1. amorphous indium gallium oxide with an atomic In:Ga ratio of 2:1, O atom (bonded to 1 In and 3 Ga; to 3 Ga without the defect; 2.79 Å from the defect) at an O vacancy holding one H (charge -1; as H on metal; the missing O was bonded to 2 In and 2 Ga; nearest metals In at 1.9 Å, Ga at 1.9 Å, Ga at 2.1 Å, In at 2.6 Å and Ga at 3.5 Å): DFT-r2SCAN (remark: not checked against measurements; a learned potential made the glass; metals trap two of the electrons, and in HSE06 such forms are almost never as stable as charge +1; without the cell's charged background, about 0.2 eV higher per unit of positive charge; with the core hole its sign may differ) initial-state O 1s binding-energy shift (relative to its element's mean in the defect-free film) 0.54 eV, initial-state O 1s binding-energy shift (relative to the same atom without the defect) -0.03 eV
2. bare amorphous InGaZnO4, one impact of a neutral 25 eV Cl atom, incident along the normal, on a line that passes 0.86 Å from O 2.0 Å below the top and 1.02 Å from Zn 2.0 Å below the top, slab at 0 K: r2SCAN molecular dynamics (remark: not checked against measurements; one trajectory, not a mean; a learned potential made the glass) relaxed depth of the Cl that stays (below the host's highest atom, negative above it) 0.8 Å, number of the slab's bonds left broken (between the atoms that remain, after relaxing) 6, number of new bonds in the slab (between the atoms that remain, after relaxing) 7
3. 4H-SiC, vanadium at the silicon position adjacent to interstitial fluorine, 4H polytype, charge +1, spin 1/2, on the quasi-cubic site of Si, about C1 symmetry, nucleus: Si with 4 C at 1.87 to 1.89 Å, 3.22 Å from the atom with the most spin: r2SCAN on HSE06 geometries (remark: the isotropic part lacks core polarization) isotropic ²⁹Si hyperfine coupling a -9.70 MHz, axial ²⁹Si hyperfine coupling b (A∥ = a + 2b) -0.48 MHz
4. O vacancy occupied by a single H atom in amorphous Al-Sn-Zn-O (Al:Sn:Zn = 1:2:4): HSE06 (relaxed in HSE06) (remark: a learned potential made the glass; not checked against measurements; leaves out levels buried in the valence band; some of its traps are shallow in r2SCAN, and may ionise in a larger cell) standard deviation over sites of the filled Kohn-Sham defect level (charge -1) 0.21 eV
5. Si–O bond-breaking reaction in the etching of SiO2 by aqueous OH⁻ with N(CH3)4⁺, modeled by the Si(OSiH3)3-OSiH3 cluster, 3 further explicit waters, etchant at 1 mol/L, its parts already together, associative path: LC-ωPBE-D3(BJ)/SMD//B3LYP-D4 (remark: this method missed its lab check; the change with temperature is unreliable) log10 of the Eyring rate per bond in s⁻¹ (80 °C, 1 mol/L of preassociated etchant) 3.0
6. aminated m-HfO2(001) (3.8 μ-NH2 nm⁻², 3.8 μ-OH nm⁻²), C atom (in C8H25N4Sn; bonded to 3 H and N; 1.7 Å above the adsorbate-free surface's top heavy atom; one of 6 alike) of reacted Sn(NMe2)4 (turned into C8H25N4Sn (with H from the slab, on Hf and N)), coverage 0.95 per nm²: PBEsol ΔSCF on r2SCAN+rVV10 geometries (remark: not checked against measurements; the surface is metastable, as it has a lower form; other products may be lower) core-level C 1s binding-energy shift (relative to C bonded to 3 H and N in gaseous Sn(NMe2)4) -1.38 eV
7. vitreous CaMgSi2O6, reaction Si-O + NH3 → Si-NH2 + H-O of one molecule with one Si-O bond, at one 1.68 Å bond picked as typical, with the attacked Si bonded to 4 O, and the leaving O to 2 Si and 1 Mg at angles of 96° and 126° to the bond: PBE0-D3(BJ) on r2SCAN+rVV10 geometries (remark: barely checked against measurements; a learned potential made the glass; other bonds change too; probably about 0.2 eV too low, to judge by coupled cluster on molecules; the search is unsure in glasses with a metal; includes a lasting rearrangement of the glass) transition-state energy (relative to the free gas and the empty glass) 2.03 eV
8. amorphous indium zinc oxide with an atomic In:Zn ratio of 2:1, In atom (with a share of the trapped electrons; neighbours O at 2.10, 2.10 and 2.34 Å; H at 2.39 Å; nearest metal In at 2.78 Å; 1.41 Å from the defect) at an O vacancy holding one H (charge -1; as H on metal; the missing O was bonded to 2 In and 1 Zn; nearest metals In at 1.4 Å, In at 2.0 Å, Zn at 3.1 Å, Zn at 3.2 Å and In at 3.7 Å): r2SCAN ΔSCF (remark: not checked against measurements; a learned potential made the glass; metals trap two of the electrons, and in HSE06 such forms are almost never as stable as charge +1; includes a lasting rearrangement of the glass; without the cell's charged background, about 0.2 eV higher per unit of positive charge) core-level In 3d binding-energy shift (relative to its element's mean in the defect-free film) 0.12 eV